Computed values

Cd3Se2S (space group Cc, No. 9) was studied in optB88-vdW (remark: doubtful: it includes the strain energy of another functional's geometry), where its mixing enthalpy with respect to F-43m CdSe and F-43m CdS equals 2.858 meV atom⁻¹.